First-principles data

With HSE, we obtain for S on the N site (S_N) in Si2CN4 (Aea2) (on the 8b site with 1 C neighbours at a mean 1.21 Å) a nearest-neighbour S–C distance, charge state -1 of 1.80 Å and an off-center distance of the S dopant, charge state -1 of 0.40 Å.